Calculated properties

At the r2SCAN+rVV10 level, K2PaF7 (C2/c) shows a highest Γ-point phonon frequency without LO–TO splitting of 548 cm^-1, a dS/dΩ of the strongest Raman line within 120–400 cm⁻¹ of 10.6 10⁻⁹ per cm and steradian, an integrated intensity of the strongest Raman peak between 120 and 400 cm⁻¹ relative to the whole spectrum of 6 % and a total Raman dS/dΩ (non-LO modes, 120–400 cm⁻¹) of 77.2 10⁻⁹ per cm and steradian.